Calculated properties

According to r2SCAN, Ca11Al14O32 (space group No. 5) has a mean Bader charge on calcium atoms of 1.62 e, a mean Bader charge on aluminum atoms of 2.56 e and a mean Bader charge on oxygen atoms of -1.67 e. At the r2SCAN level, NiCu2Au8 (space group No. 12) shows a mean Bader charge on nickel atoms of 0.39 e, a mean Bader charge on copper atoms of 0.41 e and a mean Bader charge on gold atoms of -0.15 e. At the r2SCAN level, Ca5P3H (space group No. 193) shows a mean Bader charge on calcium atoms of 1.40 e, a mean Bader charge on phosphorus atoms of -2.07 e and a mean Bader charge on hydrogen atoms of -0.80 e. According to r2SCAN, LaGdV2O8 (space group No. 119) has a mean Bader charge on lanthanum atoms of 2.25 e, a mean Bader charge on gadolinium atoms of 2.27 e, a mean Bader charge on vanadium atoms of 2.26 e and a mean Bader charge on oxygen atoms of -1.13 e. At the r2SCAN+rVV10 level, wurtzite-stannite Ag2HgSnS4 shows a mean Bader charge on silver atoms of 0.44 e, a mean Bader charge on mercury atoms of 0.60 e, a mean Bader charge on tin atoms of 1.58 e and a mean Bader charge on sulfur atoms of -0.76 e. According to r2SCAN, Sc4Mg5Pd2 (space group No. 10) has a mean Bader charge on scandium atoms of 1.28 e, a mean Bader charge on magnesium atoms of 0.10 e and a mean Bader charge on palladium atoms of -2.82 e. According to r2SCAN, V3SnC (space group No. 63) has a mean Bader charge on vanadium atoms of 0.98 e, a mean Bader charge on tin atoms of -1.00 e and a mean Bader charge on carbon atoms of -1.93 e. According to r2SCAN, CaMg3Zn (space group No. 11) has a mean Bader charge on calcium atoms of 1.28 e, a mean Bader charge on magnesium atoms of 0.65 e and a mean Bader charge on zinc atoms of -3.24 e. According to r2SCAN, PtAuZn (space group P2/m) has a mean Bader charge on platinum atoms of -0.53 e, a mean Bader charge on gold atoms of -0.15 e and a mean Bader charge on zinc atoms of 0.68 e. According to r2SCAN, NaEr(SO4)2 (space group No. 11) has a mean Bader charge on sodium atoms of 0.91 e, a mean Bader charge on erbium atoms of 2.34 e, a mean Bader charge on sulfur atoms of 4.10 e and a mean Bader charge on oxygen atoms of -1.43 e. According to r2SCAN, PdPt5Zn2 (space group No. 55) has a mean Bader charge on palladium atoms of -0.04 e, a mean Bader charge on platinum atoms of -0.30 e and a mean Bader charge on zinc atoms of 0.78 e. According to r2SCAN, LaScPt2Cu (space group No. 119) has a mean Bader charge on lanthanum atoms of 1.60 e, a mean Bader charge on scandium atoms of 1.61 e, a mean Bader charge on platinum atoms of -1.49 e and a mean Bader charge on copper atoms of -0.24 e. According to r2SCAN, LaCu4Sb3 (space group P4/mmm) has a mean Bader charge on lanthanum atoms of 1.54 e, a mean Bader charge on copper atoms of -0.02 e and a mean Bader charge on antimony atoms of -0.49 e. According to r2SCAN+U, NaAc2WO6 (space group No. 148) has a mean Bader charge on sodium atoms of 0.86 e, a mean Bader charge on actinium atoms of 2.28 e, a mean Bader charge on tungsten atoms of 2.82 e and a mean Bader charge on oxygen atoms of -1.37 e. According to r2SCAN, Sc2ReB6 (space group No. 55) has a mean Bader charge on scandium atoms of 1.65 e, a mean Bader charge on rhenium atoms of 0.23 e and a mean Bader charge on boron atoms of -0.59 e. At the r2SCAN level, Ba2PdIrO6 (space group No. 87) shows a mean Bader charge on barium atoms of 1.61 e, a mean Bader charge on palladium atoms of 0.99 e, a mean Bader charge on iridium atoms of 2.19 e and a mean Bader charge on oxygen atoms of -1.07 e. According to r2SCAN+rVV10, C7H3KN2O6 (space group No. 15) has a mean Bader charge on potassium atoms of 0.89 e, a mean Bader charge on carbon atoms of 0.34 e, a mean Bader charge on oxygen atoms of -0.75 e, a mean Bader charge on nitrogen atoms of 0.38 e and a mean Bader charge on hydrogen atoms of 0.17 e. At the r2SCAN level, BaLa5In6 (space group P2/m) shows a mean Bader charge on barium atoms of 1.04 e, a mean Bader charge on lanthanum atoms of 1.18 e and a mean Bader charge on indium atoms of -1.16 e. At the r2SCAN level, ScZr2Ni9 (space group P4/mmm) shows a mean Bader charge on scandium atoms of 1.51 e, a mean Bader charge on zirconium atoms of 1.56 e and a mean Bader charge on nickel atoms of -0.51 e. According to r2SCAN, La8PdAg2 (space group No. 12) has a mean Bader charge on lanthanum atoms of 0.70 e, a mean Bader charge on palladium atoms of -2.04 e and a mean Bader charge on silver atoms of -1.77 e. According to r2SCAN, ordered Ba0.5Sr0.5Y2O4 (space group No. 26) has a mean Bader charge on barium atoms of 1.51 e, a mean Bader charge on strontium atoms of 1.58 e, a mean Bader charge on yttrium atoms of 2.19 e and a mean Bader charge on oxygen atoms of -1.48 e. According to r2SCAN, RuSi64 (space group No. 215) has a mean Bader charge on ruthenium atoms of -0.41 e and a mean Bader charge on silicon atoms of 0.01 e. According to r2SCAN, BaSrPtAg (space group Amm2) has a mean Bader charge on barium atoms of 1.16 e, a mean Bader charge on strontium atoms of 1.33 e, a mean Bader charge on platinum atoms of -1.57 e and a mean Bader charge on silver atoms of -0.92 e. According to r2SCAN, Ti3CSe (space group No. 63) has a mean Bader charge on titanium atoms of 1.26 e, a mean Bader charge on carbon atoms of -2.17 e and a mean Bader charge on selenium atoms of -1.60 e. According to r2SCAN, Rb2KEuF6 (space group No. 14) has a mean Bader charge on rubidium atoms of 0.91 e, a mean Bader charge on potassium atoms of 0.89 e, a mean Bader charge on europium atoms of 2.25 e and a mean Bader charge on fluorine atoms of -0.83 e. At the r2SCAN+rVV10 level, MnTl2SnPo4 (space group No. 121) shows a mean Bader charge on manganese atoms of 0.85 e, a mean Bader charge on thallium atoms of 0.41 e, a mean Bader charge on tin atoms of 0.53 e and a mean Bader charge on polonium atoms of -0.55 e. At the r2SCAN level, Y5ZnSe4 (space group I4/m) shows a mean Bader charge on yttrium atoms of 1.69 e, a mean Bader charge on zinc atoms of -2.12 e and a mean Bader charge on selenium atoms of -1.58 e. At the r2SCAN+rVV10 level, Ba5As3H (space group No. 193) shows a mean Bader charge on barium atoms of 1.26 e, a mean Bader charge on arsenic atoms of -1.85 e and a mean Bader charge on hydrogen atoms of -0.76 e. At the r2SCAN+U+rVV10 level, MnF4 (space group No. 14) shows a mean Bader charge on manganese atoms of 2.24 e and a mean Bader charge on fluorine atoms of -0.56 e. According to r2SCAN, Sc6Ir5Zn (space group No. 71) has a mean Bader charge on scandium atoms of 1.61 e, a mean Bader charge on iridium atoms of -1.82 e and a mean Bader charge on zinc atoms of -0.57 e. At the r2SCAN level, TaNbC2 (space group R-3m) shows a mean Bader charge on tantalum atoms of 2.04 e, a mean Bader charge on niobium atoms of 1.82 e and a mean Bader charge on carbon atoms of -1.93 e. According to r2SCAN+rVV10, hexagonal Bi2Ge2Te5 has a mean Bader charge on bismuth atoms of 0.74 e, a mean Bader charge on germanium atoms of 0.46 e and a mean Bader charge on tellurium atoms of -0.48 e.